Calculated properties

| formula | theory | longest C-C bond length within the adsorbate [Å] | longest Co-C bond length within the adsorbate [Å] |
|---|---|---|---|
| Co(EtCp)2 adsorbed on Co/Si-terminated CoSi2(110) | rev-vdW-DF2 | 1.54 | 2.07 |